First-principles data

compound	symmetry	case	theory	remark	result
Fe_6 on clean RuO₂(110)	-	most stable cluster geometry obtained, surface reaction not included	DFT (PBEsol)	the same calculation in r2SCAN+rVV10 missed its lab check; rests on an intact structure that is metastable against reacting with the surface; the slab's magnetism may be an artefact	−E_form per atom of the adsorbed cluster, relative to isolated adatoms (positive = stable) 0.51 eV; energy to remove one atom from the cluster as an isolated adatom 0.53 eV; ΔE per atom relative to bulk metal 0.85 eV; cohesive energy per atom of the adsorbed cluster, including its bonding to the surface, vs. free atoms (positive = bound) 4.81 eV; dissociation energy into adsorbed 4-atom and 2-atom clusters 0.66 eV; dissociation energy into adsorbed 3-atom and 3-atom clusters 0.67 eV
reactant complex of the gas-phase protolysis Ni(Me-amd)2 + HCOOH → Ni(Me-amd)(HCOO) + HMe-amd	-	singlet; HMe-amd: N,N'-dimethylacetamidine, Me-amd: N,N'-dimethylacetamidinate	ωB97X-D3(BJ)	-	entropy difference ΔS vs. free reactants (298 K, 1 bar) -165.9 J/(mol K); overall charge on the first reactant's atoms by Hirshfeld (stockholder) partitioning 0.09 e
SiO₂(101) (α-cristobalite, 4.9 single silanols/nm²)	-	band of the rock of CH3 bonded to N (the 3rd highest in wavenumber of 3 such; 4 modes per cell) at the reacting site after the step O-SiMe3* + ZrCp(NMe2)3 → O-Zr(C5H5)(NMe2)2* + SiMe3(NMe2) (earlier: SiMe3(NMe2) binds at O-H and loses NMe2 as HNMe2), cell area 1.6 nm²	r2SCAN+rVV10	such values missed their lab check in r2SCAN+rVV10; the product may have lower forms	harmonic freq. (intensity-weighted avg.) 1083 cm⁻¹; vibrational wavenumber in the harmonic approximation with hydrogen exchanged for deuterium 827 cm⁻¹
an O vacancy with added 2 F near the interface of orthorhombic HfO2(100) on amorphous SiO2	-	0.7 Å into the orthorhombic HfO2 from interface 1	HSE06 hybrid DFT	one site in one model; a lower state of another sort isn't counted; includes a wider rearrangement of the stack; not checked against measurements	passivation reaction energy with F₂ molecules as atom reservoir (exothermic if negative), Fermi level at midgap of orthorhombic HfO₂ -7.01 eV; passivation reaction energy (negative if exothermic) from 2 HF, releasing H2 (Fermi level at mid-gap of orthorhombic HfO2) -1.20 eV
regular Si-Si bond near the SiO₂/strained-Si₀.₇₅Ge₀.₂₅(001) interface (lattice-matched in plane to Si)	-	1.6 Å into the Si0.75Ge0.25 from interface 1, total charge 0, reaction: Si-Si + H2S → Si-SH + H-Si	r2SCAN+rVV10	one path at one site in one model; an end point may not be fully relaxed; the products have a lower arrangement; not checked against measurements	energy change from the isolated neutral site and gaseous H₂S to the final state 1.47 eV
cadmium-doped wurtzite ZnO (8.33% of cation sites)	-	(0001) film, εxx = εyy = +2%, single SQS cell (Zn₄₄Cd₄O₄₈), lowest unconstrained switching pathway found, 48 f.u. switched	HSE06 on r2SCAN+rVV10 geometries	not checked against measurements	energy barrier for polarization reversal 50.7 meV per formula unit
amorphous indium-zinc oxide (2:1 In:Zn)	-	O atom (bonded to 3 In and 1 Zn; 3.14 Å from the defect) at interstitial H (charge +1; as a hydroxyl; nearest metals Zn at 2.4 Å, In at 2.6 Å, In at 2.8 Å, In at 2.8 Å and In at 3.4 Å)	HSE06 on r2SCAN geometries	such values missed their lab check; a learned potential made the glass; includes a lasting rearrangement of the glass; the sign means little, as η is near 1	¹⁷O quadrupolar coupling constant C_Q 3.54 MHz
polar orthorhombic ZrO₂ containing Ce on 12.5% of the cation sites in a planar arrangement, adjacent cation planes normal to the a axis being filled in turn	-	at zero stress, Zr₂₈Ce₄O₆₄ supercell without domain walls, tensor axes: 1 long axis, 3 along P (P = 0 in fluorite)	HSE06 hybrid DFT	not checked against measurements	elastic modulus C11 327 GPa; elastic modulus C22 387 GPa; elastic modulus C33 378 GPa; elastic modulus C23 129 GPa; elastic modulus C13 100 GPa; elastic modulus C12 133 GPa
polar Pca2₁ phase of HfO₂ with 6.25 cat.% Al and 3.12 cat.% W	-	fully relaxed, one Hf₂₉Al₂WO₆₄ special quasirandom structure (SQS), single-domain, x_1 along the long axis and x_3 along P, with P referenced to fluorite	r2SCAN meta-GGA	not checked against measurements	d33,f piezo coefficient of a clamped thin film (c-axis direction) -5.90 pm/V
wurtzite AlN	P63mc	Zn on Al's site next to a vacancy of N, net spin 0 μB at charge 0 and 1 μB at charge -1	DD-r2SCAN	such values missed their lab check	E(q = 0, Req of q = -1) − E(q = 0, Req of q = 0) 0.93 eV; Huang–Rhys factor on the q = 0 potential energy surface, starting from the q = -1 structure 19; 1D effective phonon energy ħΩ, charge 0, 0/-1 CCD 41 meV; E(q = -1, Req of q = 0) − E(q = -1, Req of q = -1) 0.90 eV; Huang–Rhys factor on the q = -1 potential energy surface, starting from the q = 0 structure 18; 1D effective phonon energy ħΩ, charge -1, 0/-1 CCD 42 meV
RhCl(CO)₂* → Rh(CO)₂* + Cl* on Rh(111) precovered with 5.0 C₂H₅/nm²	-	surface cell area 1.01 nm²	RPBE//rev-vdW-DF2	-	transition-state level on the energy profile, with the gas-phase reactant as zero 0.16 eV; transition-state energy relative to that on the clean surface, both referenced to the gas phase 1.89 eV
initially bare 4H-SiC(11-20), after adsorbing 7.5 O per nm²	-	removal of one surface atom as CO2(g), 1.07 nm² cell	rev-vdW-DF2//r2SCAN+rVV10	not checked against measurements; a rebuilt layer, which a real surface needn't reach; an upper bound	removal energy of the most easily removed site found, with surface species providing any ligands 4.76 eV
InN	P63mc	wurtzite structure, in tension along [0001], other stresses relaxed	r2SCAN meta-GGA	this method missed its lab check	ideal tensile strength (first maximum of the true stress) 25.0 GPa; ideal strength normalized by Young's modulus 0.138
silicon-doped, cation-deficient Al₀.₇₅Sc₀.₂₅N, hexagonal BN-like polymorph with planarity enforced, 6.25% dopant and 2.08% compensating vacancies on cation sites	-	wz (0001) in-plane lattice, ε∥ = -1%, 1 SQS, Al₃₂Sc₁₂Si₃N₄₈	HSE06 on r2SCAN+rVV10 geometries	not checked against measurements	energy relative to the wz film 347.5 meV per formula unit
amorphous indium-zinc oxide (5:1 In:Zn)	-	In atom (bonded to 5 O; 2.42 Å from the defect) at an O vacancy (charge +2; the missing O was bonded to 3 In and 1 Zn; nearest metals Zn at 1.3 Å, In at 2.3 Å, In at 2.4 Å, In at 2.9 Å and Zn at 3.2 Å)	HSE06 on r2SCAN geometries	such values missed their lab check, which had only other elements; a learned potential made the glass; includes a lasting rearrangement of the glass	quadrupole coupling constant C_Q of ¹¹⁵In -348 MHz
intermediate species in the gas-phase formation of Nb(SiHClF)F₄ from NbF₅ and SiHCl via insertion	-	off-path singlet with both the original and the newly formed bonds	ωB97M-V//ωB97X-D3(BJ)	not checked against measurements	enthalpy change from the free reactants at 298 K -82.9 kJ/mol